DFT results

ZrTi (P-6m2) / r²SCAN / highest magnetic moment on any atom 0.80 μB / μ_0M 0.02 T / magnitude of the spin polarization at the Fermi level 3 % / E(lowest non-FM order) − E(FM) -13 meV per magnetic atom
Ca₄Yb (P6₃/mmc, no. 194) / r2SCAN+rVV10 / highest magnetic moment on any atom 0.07 μB / μ_0M 0.02 T / magnitude of the spin polarization at the Fermi level 28 % / E(lowest non-FM order) − E(FM) 6 meV per magnetic atom